{"compound": "Ti6CrGa5", "space_group": "Immm, No. 71", "method": "PBEsol", "formation energy [eV/atom]": -0.43}
{"compound": "infinite-layer SrCuO2", "method": "LAK", "density of states within about 0.4 eV of the Fermi level [states/eV per atom]": 0.191}
{"compound": "parahibbingite (H3Fe2O3Cl)", "system": "Co_Fe defect (4-fold site), 1/8 substitution", "method": "HSE06", "calculated gap between filled and empty levels [eV]": 2.927, "net spin moment of the cell [μB]": 31, "largest spin moment on one atom [μB]": 3.630}
{"compound": "VPd5As", "space_group": "P4/mmm, No. 123", "system": "Sb_As defect, 1/4 substitution", "method": "PBEsol", "density of states within about 0.4 eV of the Fermi level [states/eV per atom]": 0.779, "spin polarisation near the Fermi level [%]": 62.13, "net spin moment of the cell [μB]": 7.055, "largest spin moment on one atom [μB]": 1.592}
{"compound": "CoNiCuAl", "space_group": "F-43m", "system": "(110) surface, 4.0 Å film", "method": "r2SCAN+SOC", "density of states within about 0.2 eV of the Fermi level [states/eV per atom]": 0.588, "largest spin moment on one atom [μB]": 1.638, "largest orbital moment on one atom, in size [μB]": 0.059}
{"compound": "In2V2O7", "space_group": "C2/m, No. 12", "system": "(1 1 0)-oriented surface, film thickness 15.4 Å", "method": "EV93", "net magnetic moment [μB/atom]": 0.06}
{"compound": "KInO2", "space_group": "P63/mmc, No. 194", "system": "(11-20)-oriented surface, film thickness 5.0 Å", "method": "HISS", "calculated smallest direct gap [eV]": 3.934}
{"compound": "ordered Hf2Zr0.5Ti0.5N2O3", "space_group": "Cm, No. 8", "method": "MACE-MPA-0+D3(BJ) (machine-learned potential)", "formation energy [eV/atom]": -2.81}
{"compound": "η-AuSn4", "space_group": "Ccce", "system": "(100) surface, 6.6 Å film", "method": "HSE06", "remark": "doubtful: it includes the strain energy of another functional's geometry", "surface energy [J/m2]": 0.43}
{"compound": "CaNi4Sb2", "space_group": "P42/mnm, No. 136", "system": "neutral H_i defect, 28-atom host supercell, chemical potentials taken from the elemental phases", "method": "r²SCAN", "formation energy [eV]": -0.23}
{"compound": "Co3Pt", "space_group": "I4/mmm", "method": "r2SCAN+SOC", "density of states within about 0.2 eV of the Fermi level [states/eV per atom]": 0.916, "largest spin moment on one atom [μB]": 1.992, "largest orbital moment on one atom, in size [μB]": 0.072}
{"compound": "In3P2Sb", "space_group": "P3m1, No. 156", "system": "neutral P_Sb defect (site 1 of 2), 48-atom host supercell, chemical potentials taken from the elemental phases", "method": "optPBE-vdW", "remark": "doubtful: it includes the strain energy of another functional's geometry", "formation energy [eV]": -0.70}
{"compound": "ordered RbSr0.5Ca0.5As", "space_group": "P-4m2, No. 115", "system": "neutral V_Sr defect, 24-site supercell", "method": "HSE06", "calculated widest gap near the Fermi level [eV]": 0.784, "calculated gap between filled and empty levels [eV]": 0.000, "net spin moment of the cell [μB]": 2, "largest spin moment on one atom [μB]": 0.200}
{"compound": "dihafnium nitride", "space_group": "Pnnm, No. 58", "system": "(0 0 1)-oriented surface, film thickness 6.4 Å", "method": "HSE06", "work function [eV]": 3.30}
{"compound": "NbIr3", "space_group": "R-3m, No. 166", "method": "HSE06", "density of states within about 0.4 eV of the Fermi level [states/eV per atom]": 0.264, "shear modulus (Hill average) [GPa]": 244.7, "Young's modulus (Hill average) [GPa]": 597.6, "elastic constant C11 [GPa]": 710.8, "elastic constant C12 [GPa]": 197.4, "elastic constant C13 [GPa]": 164.4}
{"compound": "FeCoAl2", "space_group": "Fm-3m, No. 225", "system": "(1 1 0)-oriented surface, film thickness 4.0 Å", "method": "PBEsol", "net magnetic moment [μB/atom]": 0.66}
{"compound": "Au3Sn2Sb", "space_group": "C2/c, No. 15", "system": "(1 1 0)-oriented surface, film thickness 13.1 Å", "method": "MS-B86bl", "remark": "doubtful", "density of states within about 0.2 eV of the Fermi level [states/eV per atom]": 0.435}
{"compound": "AgCu", "space_group": "P4/mmm, No. 123", "method": "EAM (force field)", "bulk modulus [GPa]": 115}
{"compound": "potassium niobium oxide", "space_group": "P4mm, No. 99", "method": "r²SCAN", "remark": "doubtful", "lattice constant c [Å]": 4.102, "expt.": "a = 3.997, c = 4.063 Å (tetragonal)"}
{"compound": "Ru2GaP", "space_group": "P4/mmm", "system": "neutral Ru vacancy, 32-atom cell", "method": "r²SCAN", "mean outward shift of the defect site's first shell of neighbours [Å]": -0.051, "largest shift of a host atom [Å]": 0.148}
{"compound": "Mn3GeC", "space_group": "I4/mcm, No. 140", "system": "O_C defect, 1/8 substitution", "method": "HSE06", "remark": "doubtful: it includes the strain energy of another functional's geometry", "substitution energy [eV]": -1.33}
{"compound": "KTlCl4", "space_group": "I41/a", "system": "(001) surface, 11.3 Å film", "method": "TPSS", "ionization energy [eV]": 7.77}
{"compound": "LaYAgCu", "space_group": "F-43m, No. 216", "system": "(1 1 0)-oriented surface, film thickness 10.2 Å", "method": "PBEsol", "work function [eV]": 3.02}
{"compound": "CsNa2TaS4", "space_group": "I-42m, No. 121", "method": "r²SCAN", "formation energy [eV/atom]": -1.42}
{"compound": "Hf2SnSe6", "space_group": "P-31m", "system": "sheet, 2 layers", "method": "HSE06+D3", "calculated band gap [eV]": 0.81}
{"compound": "WTi5C4Si2", "space_group": "P3m1", "system": "neutral Ti vacancy (site 3 of 5), 48-atom cell", "method": "r2SCAN+SOC", "density of states within about 0.4 eV of the Fermi level [states/eV per atom]": 0.282}
{"compound": "Ga2AlBAs4", "space_group": "R3m, No. 160", "method": "r2SCAN+D4", "hole mass (harmonic mean over directions) [m_e]": 0.151}
{"compound": "WIr3Co2", "system": "(110) thin film, around 8 Å in thickness, indices relative to the ordered structure's axes", "method": "PBEsol", "work function [eV]": 4.92}
{"compound": "Y2Cr2CoAl", "space_group": "C2/m, No. 12", "method": "r²SCAN", "density of states within about 0.4 eV of the Fermi level [states/eV per atom]": 1.052}
{"compound": "Cu3Au-type TiPt3", "system": "As_Pt defect, 1/24 substitution", "method": "HSE06", "density of states within about 0.4 eV of the Fermi level [states/eV per atom]": 0.554}
{"compound": "TiCoAl", "space_group": "I4mm", "system": "(100) surface, 5.6 Å film", "method": "PBEsol+SOC", "remark": "doubtful: it includes the strain energy of another functional's geometry", "surface energy [J/m2]": 2.49}
{"compound": "ordered Cd0.6Zn0.4Te0.8Se0.2", "space_group": "Cm, No. 8", "method": "r²SCAN", "formation energy [eV/atom]": -0.59}